First-principles data

compound	space group	system	theory	remark	force constant k of the Ta–O stretch (2 nearest O atoms) [eV/Å²]	Ta–O bond-stretching force constant k (3rd closest O atom) [eV/Å²]	Ta–O stretching force constant for the 4th nearest O atom [eV/Å²]	Ta–O stretching force constant for the 5th nearest O atom [eV/Å²]	Ta–O stretching force constant for the 6th nearest O atom [eV/Å²]
α-Al2O3	R-3c	Ta on Al's site, neutral, 2 unpaired electrons	GGA-PBEsol	sensitive to a small gap between the defect's levels	14.2	12.5	8.6	7.4	10.0